Calculated properties

Al₂Se₃ (P3m1, No. 156) by r2SCAN+rVV10 -> ab-plane hole mass 0.60 mₑ, hole effective mass along the c axis 30 mₑ
HgRbI (P4/nmm, No. 129) by r2SCAN+rVV10 -> ab-plane hole mass 0.44 mₑ
Mg₂P₂Se₆ (C2/m, No. 12) by r2SCAN+rVV10 -> mh at 4° to the (001) plane normal 4.7 mₑ, effective hole mass at right angles to that direction 0.62 mₑ
Al5As3S3 (Pmm2) by r²SCAN -> mh* (∥ a) 0.17 mₑ, hole effective mass along the c axis 0.92 mₑ
Sr₅P₃H (P6₃/mcm, No. 193) by r2SCAN+rVV10 -> ab-plane hole mass 0.46 mₑ, hole effective mass along the c axis 0.20 mₑ
K3Gd(C2O4)3·3H2O (P-1) by r2SCAN+rVV10 -> hole effective mass at 7° from [01−1] 13 mₑ, mh* (12° from a*) 32 mₑ
KAl(SeO4)2 (P-3) by r²SCAN -> ab-plane hole mass 4.1 mₑ, hole effective mass along the c axis 3.1 mₑ
CsRbZrF6 (P-31c) by r²SCAN -> ab-plane hole mass 22 mₑ, hole effective mass along the c axis 22 mₑ
PdLi₂P₄O₁₂ (P-1, No. 2) by r²SCAN -> effective hole mass along a direction 8 degrees from the crystallographic b axis 4.5 mₑ, mh* (13° from a*) 22 mₑ
InSe₂ (C2/m, No. 12) by r2SCAN+rVV10 -> b-axis hole mass mh,b 0.22 mₑ, hole effective mass along the c axis 1.1 mₑ, hole effective mass along a* 10 mₑ
Ag₃CsSeS (P3m1, No. 156) by r2SCAN+rVV10 -> ab-plane hole mass 0.57 mₑ, hole effective mass along the c axis 1.1 mₑ
Al₂BePo₄ (I-4, No. 82) by r2SCAN+rVV10 -> ab-plane hole mass 0.40 mₑ, hole effective mass along the c axis 0.51 mₑ